Crystal  Symmetry  Case  Functional  Result  observed
monoclinic LiSr₂Be₂N₃  C2/c, no. 15  -  PBE  crystal density 3.65 g cm⁻³; decomposition energy ΔEd (compound minus competing phases) 47 meV/atom; cohesive energy of the solid 4.30 eV atom⁻¹  -
monoclinic HfTiN₂Cl₂  P2₁/m, no. 11  -  r2SCAN+rVV10  crystal density 5.00 g cm⁻³; decomposition energy ΔEd (compound minus competing phases) 33 meV/atom; cohesive energy of the solid 5.98 eV atom⁻¹  -
orthorhombic vanadium phosphorus trisulfide  Cmc2₁, no. 36  -  r²SCAN  crystal density 2.91 g cm⁻³; decomposition energy ΔEd (compound minus competing phases) -42 meV/atom; cohesive energy of the solid 4.17 eV atom⁻¹  -
trigonal Ba₃Rh₅Ir  P3̄m1, no. 164  -  r²SCAN  crystal density 10.18 g cm⁻³; cohesive energy of the solid 4.65 eV atom⁻¹; total DOS at the Fermi energy 0.81 per eV per atom  -
monoclinic CaReB₃  P2₁/m, no. 11  -  r²SCAN  crystal density 7.78 g cm⁻³; decomposition energy ΔEd (compound minus competing phases) -17 meV/atom; cohesive energy of the solid 6.05 eV atom⁻¹; total DOS at the Fermi energy 0.13 per eV per atom  -
rhombohedral NaCdCl₃  R3̄, no. 148  spin-unpolarized  r2SCAN+rVV10  crystal density 3.32 g cm⁻³; cohesive energy of the solid 2.99 eV atom⁻¹  -
hexagonal FeNiP  P6̄2m, no. 189  -  PBE  crystal density 7.31 g cm⁻³; decomposition energy ΔEd (compound minus competing phases) 20 meV/atom; cohesive energy of the solid 4.86 eV atom⁻¹; total DOS at the Fermi energy 0.75 per eV per atom  -
LiF  P42/mnm  -  r²SCAN  crystal density 2.10 g cm⁻³; decomposition energy ΔEd (compound minus competing phases) 44 meV/atom; cohesive energy of the solid 4.36 eV atom⁻¹  LiF (Fm-3m): cohesive energy = 849 kJ/mol (enthalpy of atomization); LiF (phase not stated): density = 2.64 g/cm³ (single crystal, 4 K)